Computed values

| Formula | System | Method | Remark | Breaking Al-N bond distance at the TS [Å] | abs(ν_imag) at the TS, rigid slab [1/cm] | Bader charge on the adsorbate in the transition state (net) [e] | ΔE_ZPE‡ for the forward reaction [eV] |
|---|---|---|---|---|---|---|---|
| reaction Al(dmap)I2* → AlI2* + dmap* on Al/Ni-terminated NiAl(110) | dmap: 1-dimethylamino-2-propoxide | rev-vdW-DF2 | the barrier may be far too high, as the path may not begin at the reactant's lowest pose; DFT didn't follow the whole path | 3.23 | 75 | -0.56 | -0.04 |